Q: What does PBEsol give for Ta5Ag3 intermetallic in No. 12 ((010) biaxial strain, ε = -0.8%)?
A: The calculated VBM–CBM gap is 0.00 eV.

Task: estimate the mBEEF result for Mg2YAsO6 in No. 146 (R3 atomic arrangement with 100% mixed pairs).
Answer: calculated VBM–CBM gap 4.42 eV